magnesium cadmium oxide Mg2CdO3 in No. 164, (10-10) slab, 8.1 Å thin film | PBE+D3 (remark: doubtful: it includes the strain energy of another functional's geometry) | surface energy per unit area: 2.52 J m-2
tantalum molybdenum nitride TaMoN2 in No. 164, (10-10) slab, 5.0 Å thin film | rev-vdW-DF2 (remark: doubtful: it includes the strain energy of another functional's geometry) | surface energy per unit area: 2.31 J m-2
In2GaSeS3 in P3m1 | r2SCAN+D3(BJ) | N(E) within ~0.2 eV of EF: 0.424 states/eV per atom
In6As3Sb2P in No. 157 | GGA-PBEsol | highest Gamma-point phonon wavenumber of the calculated cell: 307.0 cm-1 | mixing energy relative to In2AsSb and In2AsP in the P3m1 structure: -4.829 meV per atom